| Formula | Space group | Case | Method | Remark | Result |
|---|---|---|---|---|---|
| Cu(111) + 1.1 Cl nm⁻² (terrace) | - | etch step *Cu + *Cl → CuCl(g) (the Cu is an adatom, and takes Cl from the terrace), simulation cell with a 0.88 nm² cross-section parallel to the surface | r²SCAN+rVV10 | - | ZPE correction to Ea -0.01 eV; ZPE(separated products) − ZPE(reactants) -0.03 eV |
| Ti₂InC MAX phase | - | r²SCAN geometry | r²SCAN + Boltzmann transport with a constant mean free path | this method missed its lab check; the mean Hall coefficient's sign depends on the scattering that is assumed; the bands' parts of the mean Hall coefficient nearly cancel, so unequal scattering could change even its sign; so anisotropic that a polycrystal's value can lie far from the mean | weak-field ordinary Hall coefficient at 295 K with the magnetic field along the a axis -1.42 ×10⁻¹⁰ m³/C; weak-field ordinary Hall constant at 295 K for a c-axis field (positive if hole-like) 3.30 ×10⁻¹⁰ m³/C; ordinary RH at 295 K (low-field limit, directional average, negative if electron-like) 0.156 ×10⁻¹⁰ m³/C |
| CH₃CH(CH₂)O(ads) → CH₃CH(CH)O(ads) + H(ads) on C54-TiSi₂(131) (Si/Ti termination, a < b < c) | - | - | RPBE//rev-vdW-DF2 | - | forward activation barrier from the adsorbed reactant 1.04 eV |
| amorphous InGaZnO₄ with a low mass density of 5.24 g cm⁻³ | - | H atom (neighbours Ga at 1.65 Å (which has 4 O), Zn at 1.72 Å (3 O); nearest O at 2.76 and 2.77 Å) at an O vacancy holding one H (charge -1; as H on metal; the missing O was bonded to 1 In, 1 Ga and 1 Zn; nearest metals Ga at 1.7 Å, Zn at 1.9 Å, Zn at 2.9 Å, In at 3.2 Å and In at 3.6 Å) | LAK on r²SCAN geometries | such values missed their lab check, which had only other elements; a learned potential made the glass; it may ionize in a larger cell; metals trap two of the electrons, and in HSE06 such forms are almost never as stable as charge +1 | C_Q(²H) 0.087 MHz; EFG asymmetry parameter η 0.10 |
| Si(111) whose outermost Si atoms each hold one H | - | reaction Si-H* + MoO2Cl2 → Si-MoO2Cl* + HCl (ligand exchange on a hydrogen-ended surface), cell cross-section 1.15 nm² parallel to the surface | RPBE//r²SCAN+rVV10 | not checked against measurements | adsorption energy prior to reaction, negative for binding 0.23 eV; energy of the separated products relative to the separated reactants 1.06 eV; product-complex energy relative to the separated reactants (products adsorbed, not yet desorbed) 1.10 eV; E_des of the gaseous product -0.03 eV |
| gold (Au) | Fm3̄m, no. 225 | glide on (110) with slip vector 1/2[11̄0] | DFT (r2SCAN) | - | magnitude of the slip vector 2.916 Å |
| amorphous GaZnO_x (Ga/Zn = 1/2) | - | O atom (bonded to 1 Ga and 3 Zn at 1.93 to 2.03 Å), defect-free quenched configuration #1 | HSE06 on r²SCAN geometries | such values missed their lab check; a learned potential made the glass | ¹⁷O C_Q 1.84 MHz |
| O vacancy with 2 N in place of 2 O beside it near the interface of amorphous HfO₂ on amorphous In₂O₃ | - | distance from interface 1 into the amorphous In₂O₃: 2.4 Å | HISS | one site in one model; shallow levels aren't counted; a nearby site is lower; a lower state of another sort isn't counted; includes a wider rearrangement of the stack | preferred charge state for a Fermi level at the valence band top of amorphous In₂O₃ 4 e; q(EF = E_CBM), a-In₂O₃ 0.00 e |
| bridged organosilica glass (SiCOH) with 25% CH₂ and 75% O bridges (simulated as Si₃₂C₁₆O₄₈H₃₂) | - | one H2O molecule, guest in the most stable position of one cell, its centre 2.52 Å from the nearest atom of the empty glass, nearest guest–host pair H–O at 2.09 Å | r²SCAN on r²SCAN+rVV10 geometries | not checked against measurements; the glass is a bond-switching model | incorporation energy E_inc (free-gas reference, negative means bound) -0.38 eV |
| a shorted capacitor of wurtzite AlN (0001) between Ag(111) electrodes | - | 8 cation planes thick, fcc Ag strained to fit the film, abrupt single-domain model | PBEsol on r²SCAN+rVV10 geometries | the same calculation in HSE06 missed its lab check; the electrode is strained by up to 5.3%; an electrode reconstructed | electron barrier height for polarization directed away from the interface 3.28 eV; n-type SBH (polarization into the interface) 2.11 eV; hole Schottky barrier height with polarization pointing away from the interface 0.91 eV; hole Schottky barrier height with polarization pointing toward the interface 2.08 eV |
| aqueous half-reaction [CuO(H2O)4]⁺ + e⁻ ⇌ [Cu(OH)2(H2O)3] | - | - | LC-ωPBE-D3(BJ)/SMD//B3LYP-D4 with no outer waters and a literature proton hydration energy | the same calculation in ωB97M-V/SMD missed its lab check; the method's mean absolute error on like measurements is 0.44 V | E° vs SHE 1.77 V |
| water attack facilitated by HF(aq) on the SiN_x model cluster SiF₃-NHSiH₃ with rupture of the Si–N bond | - | explicit solvation by 3 further H2O, 1 mol dm⁻³ etchant, by an associative mechanism | ωB97M-V/C-PCM//B3LYP-D4 | this method missed its lab check; no saddle was found, so a constrained structure stands in for it | Gibbs energy ΔG of the Si–N bond-breaking transition state TS3 at 25 °C referenced to infinitely separated reactants 8.4 kJ mol⁻¹ |
| wurtzite beryllium oxide | - | Y_Be | G0W0 from r²SCAN + r²SCAN relaxation energies | an unsure finite-size correction; less sure for a partly filled d or f shell; the host's gap may be too narrow; the carriers probably lie mostly on the host's atoms; not converged with the cell's size; not checked against measurements | (2-/3-) charge transition level above the VBM 9.91 eV |
| process e⁻ + AlF₂(NH₂) → AlF₂⁻ + NH₂ (DEA, gas phase) | - | - | r²SCAN-D4//ωB97X-D3(BJ) | not checked against measurements | minimum energy thermochemically required for the reaction at 0 K 2.57 eV |
| Si3Ge (P-4m2) with In on 2.08% of the Ge sites (2.5×10²⁰ cm⁻³) | - | ordered alloy, periodic array of neutral dopants, at the undoped r2SCAN lattice, no spin-orbit coupling | LAK on r²SCAN geometries | not checked against measurements | band velocity at the Fermi surface normalized to the undoped band's (corrected for the dopant array's band folding) 0.93; unfolded-band spectral weight at kF 77 %; In character of the band at the Fermi surface 5.5 %; replaced-atom character of the undoped band at the Fermi surface 0.7 % |
| amorphous SiO2 with 4.1 OH per nm² | - | reaction O-[C3H9Si]* + CoCp2 → O-Co(C5H5)* + [C3H9Si]C5H5 (CoCp2 = bis(cyclopentadienyl)cobalt) at a full inhibitor layer of (dimethylamino)trimethylsilane (bound by SiMe3(NMe2) + H* → SiC3H9* + C2H7N; 2.8 per nm²), less one molecule per cell,, 1.45 nm² cell, gas at 10 Pa | transition-state theory on rev-vdW-DF2//r²SCAN+rVV10 | not checked against measurements; a structure isn't fully relaxed; from a constrained structure, not a true saddle; one patch of a glass that a learned potential made; the slab has a lower form; with estimated vibrations | log10(k/s⁻¹) from the adsorbed state at 250 °C -20.0 |